Crystal & Symmetry & Case & Functional & Remark & Result \\
\hline
adsorbate-free W (110) facet & - & surface W atom (bonded to 10 W, and to Cl of the adsorbate; level with the adsorbate-free surface's top heavy atom; one of 3 alike) beside the adsorbed product of the step SiCl4 → SiCl3* + Cl*, at a coverage of 0.88/nm² & r²SCAN on r²SCAN+rVV10 geometries & the product may have lower forms & initial-state Bader charge of W (no core hole) 0.10 e; final-state partial charge on W from Bader analysis, including the charge of the core hole -0.45 e; max–min spread in initial-state W 4f7/2 chemical shifts among like atoms 0.08 eV \\
bare C54-phase TiSi₂(001) & - & W atom (in C6O5W; bonded to 6 C) of reacted W(CO)6 (split into C6O5W (on Si and Ti) and O (on Si and Ti)), at a coverage of 0.64/nm² & r²SCAN on r²SCAN+rVV10 geometries & the thin slab distorts; the surface is metastable, as it has a lower form; other products may be lower & initial-state Bader charge of W (no core hole) 1.56 e; final-state partial charge on W from Bader analysis, including the charge of the core hole 1.27 e; adsorbate Bader electron gain in the core-hole state (overstates charge transfer) 0.65 \\
IrAl & Pm3̄m & W diffusion by exchange with a vacancy, substitutional on the Al site, paired with V_Al & r²SCAN & - & net atomic charge of W from Bader analysis, lowest-energy state 1.27 e; local magnetic moment on W in the most stable configuration 0 μB; ground-state relaxation volume -0.3 Å3; minimum W-Ir distance in the ground state 2.56 Å; minimum W-Al distance in the ground state 3.02 Å \\
monoclinic HfO2 & P21/c & La on Hf's site next to W on Hf's site, charge +1, atom: W with 7 O at 1.86 to 2.24 Å, part of the defect & r²SCAN & - & ground-state partial charge on tungsten from Bader analysis 3.03 e \\
W interstitial in a-SiO₂ & - & q = 0 e, averaged over the simulation cells & r²SCAN & a learned potential made the glass & W Bader charge, transition-state configuration of migration 0.95 e; net spin moment at the transition state of migration 1.5 μB; nearest-neighbour distance of W at the migration saddle point 1.90 Å; transition-state strain energy of the glass matrix for migration 8.43 eV \\
OsAl & Pm3̄m & W diffusion by exchange with a vacancy, substitutional on the Al site, paired with V_Al & r²SCAN & in the lowest pair an atom of Os has filled the Al vacancy and left its own site empty & net atomic charge of W from Bader analysis, lowest-energy state 1.04 e; local magnetic moment on W in the most stable configuration 0 μB; ground-state relaxation volume 1.8 Å3; minimum W-Os distance in the ground state 2.58 Å; minimum W-Al distance in the ground state 2.93 Å \\
amorphous Al₂O₃ layer contacted on both sides by W(110) & - & W atom (bonded to 1 O at 2.23 Å, 8 W at 2.67 to 3.27 Å and 2 Al at 3.00 to 3.13 Å; in the electrode's outer plane) in a stack & r²SCAN & one small model of the interface; the stack has a lower, rebuilt form & ground-state atoms-in-molecules (AIM) charge on W 0.10 e \\
bare Ge(100) slab with p(2×2) dimer buckling & - & W atom (in F4W; bonded to 4 F, and to 3 Ge of the surface) of the adsorbed product of the step WF5* → WF4* + F* (earlier: WF6 dissociates at its bond to F), at a coverage of 0.78/nm² & r²SCAN on r²SCAN+rVV10 geometries & the product may have lower forms & initial-state Bader charge of W (no core hole) 2.30 e \\
adsorbate-free Al (111) facet & - & W atom (in C6O5W; bonded to 6 C, and to Al of the surface) of reacted W(CO)6 (split into C6O5W (on Al) and O (on Al)), at a coverage of 0.91/nm² & r²SCAN on r²SCAN+rVV10 geometries & other products may be lower & initial-state Bader charge of W (no core hole) 1.48 e; final-state partial charge on W from Bader analysis, including the charge of the core hole 1.20 e; adsorbate Bader electron gain in the core-hole state (overstates charge transfer) 0.60 \\
isolated W atom dissolved interstitially in a-C:H (H atomic fraction 36%) & - & q = 0, average of the lowest-energy sites of the cells & r²SCAN & the glass is a bond-switching model; an electronic state is unsure & Bader effective charge of W, positive for electron loss 1.50 e; total magnetic moment 0.0 μB \\
amorphous HfO₂ film with W(110) top and bottom electrodes and 6.2 × 10¹⁴ cm⁻² of extra oxygen & - & W atom (bonded to 2 O at 2.20 to 2.35 Å, 9 W at 2.66 to 3.27 Å and 1 Al at 2.70 Å; bonded to the added Al; in the electrode's outer plane) at Al on W's site (in the electrode's outer plane) in a stack & r²SCAN & one small model of the interface; the stack has a lower, rebuilt form & ground-state atoms-in-molecules (AIM) charge on W 0.04 e \\